Calculated properties

Calculations on the band of the O-H stretch of weakly hydrogen-bonded OH bonded to Si (one mode per cell) at the reacting site before the step O-H* + Hf(NEtMe)4 → O-Hf(NEtMe)3* + HNEtMe on low-cristobalite SiO2(101) (single-silanol coverage: 4.9 nm⁻²) (1.6 nm² supercell) with r2SCAN+rVV10 (remark: such values missed their lab check in r2SCAN+rVV10; rough for a hydrogen-bonded group) yield a Morse-corrected vibrational frequency of 3500 cm^-1. With r2SCAN+rVV10, we obtain for the band of the O-H stretch of hydrogen-bonded OH bonded to two Al (one mode per cell) at the reacting site before the step O-H* + SiMe3(NMe2) → O-SiMe3* + HNMe2 on OH-terminated α-Al2O3(0001) with 15.3 bridging OH nm⁻² (1.4 nm² supercell) (remark: such values missed their lab check in r2SCAN+rVV10; rough for a hydrogen-bonded group) a Morse-corrected vibrational frequency of 3376 cm^-1. With r2SCAN+rVV10, we obtain for the band of the O-H stretch of weakly hydrogen-bonded OH bonded to Hf (one mode per cell) at the reacting site before the step (O)2HfCl2* + H2O → (O)2HfCl(OH)* + HCl (earlier: HfCl4 binds at O-H and loses Cl as HCl, then the grafted group loses Cl as HCl to another O-H) on HfO2(-111) (monoclinic, hydroxylated, terminal OH 2.3/nm², bridging OH 2.3/nm²) (1.3 nm² supercell) (remark: such values missed their lab check in r2SCAN+rVV10; rough for a hydrogen-bonded group) a Morse-corrected vibrational frequency of 3544 cm^-1. With r2SCAN+rVV10, we obtain for the band of the symmetric N-H stretch of weakly hydrogen-bonded NH2 bonded to Si (2 modes per cell) at the reacting site before the step N-H* + SiMe2(NMe2)2 → N-SiMe2(NMe2)* + HNMe2 on (0001) surface of β-Si3N4 bearing 6.0 NH2 and 6.0 NH per square nanometer (1.5 nm² supercell) (remark: such values missed their lab check in r2SCAN+rVV10; rough for a hydrogen-bonded group) a Morse-corrected vibrational frequency of 3339 cm^-1. With r2SCAN+rVV10, we obtain for the band of the O-H stretch of hydrogen-bonded OH bonded to Si (the higher in wavenumber of 2 such; one mode per cell) on amorphous Si2N2O with 1.7 NH2/nm², 3.4 OH/nm² and 3.4 NH/nm² (1.2 nm² supercell) (remark: such values missed their lab check in r2SCAN+rVV10; one small patch, and a learned potential made the glass; rough for a hydrogen-bonded group) a Morse-corrected vibrational frequency of 3447 cm^-1. Calculations on the band of the symmetric N-H stretch of weakly hydrogen-bonded NH2 bonded to Al (3 modes per cell) at the reacting site after the step N-H* + HfCl4 → N-HfCl3* + HCl on AlN(10-10), with one NH2 on each top Al and one H on each top N (0.9 nm² cell) with r2SCAN+rVV10 (remark: noisy force constants; the product may have lower forms; rough for a hydrogen-bonded group) yield a Morse-corrected vibrational frequency of 3312 cm^-1.